Calculated properties

an O vacancy in a stack of monoclinic HfO2(010) between TiN(001) electrodes with 7.5 more O per nm², 10.0 Å from the electrode's outer plane at interface 1, in the monoclinic HfO2, at a site bonded to 3 Hf, 9.4×10¹³ per cm²
functional: HSE
remark: one site in one model; another charge is nearly as low
charge state q(EF = EF,electrode): 1 e
ΔN_Bader of the electrode due to the defect (positive for electrons gained): 0.37
nearest Hf-Hf distance spanning the vacancy: 3.46 Å

oxygen vacancy defect in a monoclinic-phase ZrO₂(010) capacitor with top and bottom TiN(001) electrodes and 5.5 more oxygen atoms per nm², monoclinic ZrO₂ region, 9.7 Å away from the last atomic plane of the electrode at interface 1, bonded to 4×Zr, 9.2×10¹³ cm⁻²
functional: HSE
remark: one site in one model; another charge is nearly as low
charge state q(EF = EF,electrode): 1 e
ΔN_Bader of the electrode due to the defect (positive for electrons gained): 0.38
nearest Zr-Zr distance spanning the vacancy: 3.60 Å